Computed values

Cr1 Ir1 Ni6 (space group I4/mmm, tetragonal) by DFT-r2SCAN → electrons per atom (filled shells, Cr 3d) 5.0, band centre from the Fermi level (filled shells, Cr 3d) -2.77 eV, electrons per atom (filled shells, Ni 3d) 8.8, band centre from the Fermi level (filled shells, Ni 3d) -2.25 eV, electrons per atom (filled shells, Ir 5d) 8.0, band centre from the Fermi level (filled shells, Ir 5d) -3.82 eV
H1 K3 O1 S4 W1 (space group Pmn2₁, orthorhombic) by r2SCAN+rVV10 → elastic constant (C11) 39.7 GPa, elastic constant (C12) 12.6 GPa, elastic constant (C13) 13.4 GPa, elastic constant (C22) 40.3 GPa, elastic constant (C23) 12.5 GPa, elastic constant (C33) 37.4 GPa